First-principles data

LDA predicts that Mg-substituted ZnS in the zinc blende structure, with a Mg cation site fraction of 50% (stress-free, one quasi-random Zn24Mg24S48 cell) (remark: not checked against measurements) has a ΔE vs. wurtzite (B4) of 3.8 meV per formula unit.
HSE06 on r2SCAN+rVV10 geometries gives h-BN-like ZnS with 33.3% Cd substitution on the cation sublattice, layers constrained to be planar (stress-free, one quasi-random Zn32Cd16S48 cell) (remark: not checked against measurements) a ΔE vs. wurtzite (B4) of 290.4 meV per formula unit.
PBEsol gives Be-Si co-doped h-BN-like GaN (16.7% Be, 16.7% Si of cation sites), constrained to be planar (stress-free, one quasi-random Ga32Be8Si8N48 cell) (remark: not checked against measurements) a ΔE vs. wurtzite (B4) of 459.4 meV per formula unit.
LDA predicts that zb-GaN:Mg,Sn with Mg on 8.33% and Sn on 8.33% of cation sites (stress-free, one quasi-random Ga40Mg4Sn4N48 cell) (remark: not checked against measurements) has a ΔE vs. wurtzite (B4) of 2.8 meV per formula unit.
LDA gives zb-GaN:Sr,Ge with Sr on 25% and Ge on 25% of cation sites (stress-free, one quasi-random Ga24Sr12Ge12N48 cell) (remark: not checked against measurements) a ΔE vs. wurtzite (B4) of 88.9 meV per formula unit.
LDA gives Be-Zr co-doped h-BN-like GaN (4.17% Be, 4.17% Zr of cation sites), constrained to be planar (stress-free, one quasi-random Ga44Be2Zr2N48 cell) (remark: not checked against measurements) a ΔE vs. wurtzite (B4) of 423.6 meV per formula unit.
PBEsol predicts that rock salt Al0.75Sc0.25N with Zn on 4.17% of the cation sites and Zr on 4.17% of the cation sites (stress-free, one quasi-random Al32Sc12Zr2Zn2N48 cell) (remark: the same calculation in r2SCAN+rVV10 missed its lab check) has a ΔE vs. wurtzite (B4) of 76.5 meV per formula unit.
r2SCAN+rVV10 predicts that layered hexagonal (held flat) AlN with Dy on 25% of the cation sites (stress-free, one quasi-random Al36Dy12N48 cell) (remark: not checked against measurements) has a ΔE vs. wurtzite (B4) of 250.6 meV per formula unit.
HSE06 on r2SCAN+rVV10 geometries gives h-BN-like GaN with 4.17% Cr substitution on the cation sublattice, layers constrained to be planar (stress-free, one quasi-random Ga46Cr2N48 cell) (remark: not checked against measurements) a ΔE vs. wurtzite (B4) of 447.6 meV per formula unit.
HSE06 on r2SCAN+rVV10 geometries predicts that cubic rocksalt (B1) Zn0.67Mg0.33O with 4.17% strontium substitution on the cation sublattice (stress-free, one quasi-random Zn30Mg16Sr2O48 cell) (remark: the same calculation in r2SCAN+rVV10 missed its lab check) has a ΔE vs. wurtzite (B4) of 131.6 meV per formula unit.
HSE06 on r2SCAN+rVV10 geometries gives layered hexagonal (held flat) BeO with Zn on 4.17% of the cation sites (stress-free, one quasi-random Be46Zn2O48 cell) (remark: not checked against measurements) a ΔE vs. wurtzite (B4) of 255.2 meV per formula unit.
PBEsol predicts that h-BN-like ZnO with 4.17% Mn substitution on the cation sublattice, layers constrained to be planar (stress-free, one quasi-random Zn46Mn2O48 cell) (remark: not checked against measurements; a structure has almost no gap, so the k-mesh may be too coarse) has a ΔE vs. wurtzite (B4) of 115.8 meV per formula unit.
LDA predicts that h-BN-like ZnS with 4.17% Mg substitution on the cation sublattice, layers constrained to be planar (stress-free, one quasi-random Zn46Mg2S48 cell) (remark: not checked against measurements) has a ΔE vs. wurtzite (B4) of 346.6 meV per formula unit.
LDA predicts that layered hexagonal (held flat) GaN with As on 2.08% of the anion sites (stress-free, Ga48N47As cell) (remark: not checked against measurements) has a ΔE vs. wurtzite (B4) of 488.3 meV per formula unit.
r²SCAN predicts that rock salt Zn0.67Mg0.33O with uncompensated vacancies on 4.17% of the O sites (stress-free, one quasi-random Zn32Mg16O46 cell) (remark: the same calculation in r2SCAN+rVV10 missed its lab check) has a ΔE vs. wurtzite (B4) of 90.8 meV per formula unit.
HSE06 on r2SCAN+rVV10 geometries gives zb-ZnO:Li,Y with Li on 4.17% and Y on 4.17% of cation sites (stress-free, one quasi-random Zn44Li2Y2O48 cell) (remark: not checked against measurements) a ΔE vs. wurtzite (B4) of 36.2 meV per formula unit.
LDA predicts that zb-AlN:B,Gd with B on 16.7% and Gd on 16.7% of cation sites (stress-free, one quasi-random Al32B8Gd8N48 cell) (remark: not checked against measurements; sensitive to the k-mesh or electronic state) has a ΔE vs. wurtzite (B4) of 47.4 meV per formula unit.